Simulation summary

| compound | symmetry | method | remark | result | measured |
|---|---|---|---|---|---|
| rutile hafnium(IV) oxide | No. 136 | PBE | - | theoretical bandgap energy 4.20 eV | HfO2 (monoclinic, P21/c): band gap 5.7 eV |
| tetragonal Pt2Cu3 | No. 139 | SevenNet-0 (machine-learned potential) | doubtful: it relaxed to a cell whose proportions differ from the given one's by over 8%; without LO-TO splitting | top zone-centre optical mode 232 cm^-1 | - |